DFT results

bixbyite In2O3, Tc_In, charge +1, spin 3/2, on the In site with 6 O at a mean 2.18 Å, about S6 symmetry, nucleus: In with 6 O at 2.12 to 2.22 Å, 3.84 Å from the atom with the most spin, mean of 6 alike / DD-PBE0 on HSE06 geometries (remark: the isotropic part lacks core polarization) / Fermi contact hyperfine parameter a of ¹¹⁵In 15.0 MHz / ¹¹⁵In dipolar hyperfine coupling T (A∥ = A_iso + 2T) 0.71 MHz
zinc-blende InP [F-43m], O on P's site next to a vacancy of In, charge -1, spin 1/2, about Cs symmetry, nucleus: In with 4 P at 2.55 to 2.57 Å, 2.55 Å from the atom with the most spin / r²SCAN on HSE06 geometries (remark: the isotropic part lacks core polarization; in a test radical the isotropic part was over 25% off the all-electron value) / Fermi contact hyperfine parameter a of ¹¹⁵In -85.7 MHz / ¹¹⁵In dipolar hyperfine coupling T (A∥ = A_iso + 2T) -1.47 MHz